DFT results

Crystal & Case & Theory & Remark & Mean segregation energy E$_{seg}$ per antisite atom referenced to a substitutional site in bulk RuAl (negative = favorable) [eV] \\
\hline
asymmetric Σ75 (3 $\bar{4}$ 0)/(2 $\bar{1}$1 10) coincidence site lattice boundary of 52.2° misorientation in CsCl-type RuAl with Al substituted for Ru & antisite coverage 1.5 atoms/nm², most stable arrangement identified & RPBE & not checked against measurements & -1.18 \\